Calculated properties

Ge2ZnO3 in P2_1/m / LAK (remark: doubtful: it includes the strain energy of another functional's geometry) / heat of formation: -1.21 eV atom⁻¹
ZnCd3TeSe3 in R3m / GLLB-SC / directionally averaged hole effective mass (harmonic mean): 0.238 m₀
Bi2MnSr3O9 in P-3m1 / r2SCAN meta-GGA / average volume per atom: 14.1 Å3/atom
B2PAs in P3m1, -2.4% (0001) biaxial strain / DFT (PBEsol) / a-axis lattice constant: 3.194 Å / lattice parameter c: 5.445 Å / density: 4.403 g cm⁻³ / mean nearest-neighbor separation: 1.965 Å / minimum first-shell distance around B: 1.954 Å / maximum first-shell B–neighbour separation r_max: 2.082 Å
BaNi3Si in P4/nmm / r2SCAN meta-GGA / heat of formation: -0.11 eV atom⁻¹
C3H3N7Se3 in P-1 / rVV10 / heat of formation: 0.32 eV atom⁻¹
BaPbSn2O6 in Amm2 / SevenNet-l3i5 (machine-learned potential) / Hill shear modulus: 71.03 GPa / Young's modulus (Voigt–Reuss–Hill average): 178.6 GPa / Poisson's ratio (Hill): 0.257 / longitudinal sound speed in the polycrystalline material: 5.298 km s⁻¹ / isotropic aggregate VS: 3.028 km s⁻¹ / Debye characteristic temperature from elastic data: 410.5 K
Ge3C2 in I-4m2, 6 GPa / rev-vdW-DF2 / near-Fermi-level density of states (DOS, window half-width ≈ 0.2 eV): 0.312 states/eV per atom
Sc5RbTe8 in C2/m / HSE06 hybrid DFT / calculated direct band gap: 1.300 eV
Ca2Ir2Al in Immm / DFT-LDA (remark: doubtful: it includes the strain energy of another functional's geometry) / heat of formation: -0.62 eV atom⁻¹
Cs2NaSbClF5 in I4mm, on the lattice of Cs2NaFeClF5 / HSE06 hybrid DFT / calculated direct band gap: 5.339 eV
CoFeY in Imma / PBEsol+DMFT / calculated band gap: 0.00 eV
NaGeO in I4/mmm / DFT (PBEsol) / average volume per atom: 16.2 Å3/atom
CuAu-ordered InCuS2 in P-4m2, ε = +1% along [110], all other strain components zero / HSE06 hybrid DFT / calculated direct band gap: 1.209 eV / median optical transition energy: 6.407 eV / strain energy: 0.294 meV per atom / uniaxial stress σ (positive in tension): 0.747 GPa [experiment: unstrained InCuS2 (chalcopyrite, I-42d): band gap = 1.5 eV (298 K)]
D1a Ni4W / revTPSS (remark: doubtful: it includes the strain energy of another functional's geometry) / heat of formation: -0.10 eV atom⁻¹
C12H10Cl2HgN2O4 in P-1, 2 GPa / HSE06+D3(BJ) / calculated direct band gap: 3.112 eV
ZrCaN2 in R-3m / r2SCAN meta-GGA / average volume per atom: 13.3 Å3/atom
Cd3S2Se in R3m / r²SCAN+SOC / heat of formation: -0.80 eV atom⁻¹
RuBi2TiO6 in R3 / DFT (PBEsol) / B0: 154 GPa
CoWTaTi in F-43m / rSCAN / heat of formation: -0.09 eV atom⁻¹
Sc3Ir2Cd3 in P-62m / MACE-MPA-0 (machine-learned potential) / heat of formation: -0.58 eV atom⁻¹
Rh2I5Br in Cm / rev-vdW-DF2 / Hill shear modulus: 10.41 GPa / Young's modulus (Voigt–Reuss–Hill average): 26.55 GPa / Poisson's ratio (Hill): 0.275
BTe3O3F15 in P63/m, +1.5% biaxial strain in the (0001) plane / HSE06+D3 / average electron effective mass: 1.14 m₀
Sn2SSeTe2 in P1 / HSE06 hybrid DFT (remark: doubtful: it includes the strain energy of another functional's geometry) / total energy minus that of the C2 configuration in which 100% of pairs are unlike: 4.256 meV per atom
Ru4VGe3 in I4/mmm / BEEF-vdW / heat of formation: -0.26 eV atom⁻¹
PbSiO3 in Pmmn / SCAN / average electron effective mass: 0.46 m₀
W2Ge in P-31m / TM / near-Fermi-level density of states (DOS, window half-width ≈ 0.2 eV): 0.515 states/eV per atom
Pb2CGe in R3m, -0.75% uniaxial strain along [0001] / r2SCAN meta-GGA / average transverse strain: 0.204 %
MnPt2Ni3 in Pmmm, at 4 GPa / WC / calculated band gap: 0.00 eV
TaK3SeTe3 in R3m / HSE06 hybrid DFT / calculated direct band gap: 1.952 eV
IrFeYSi2 in I-4m2 / HISS+SOC / calculated band gap: 0.00 eV
Sn2SrPbO6 in P4/mmm, 6 GPa / DFT (PBEsol) / average volume per atom: 12.9 Å3/atom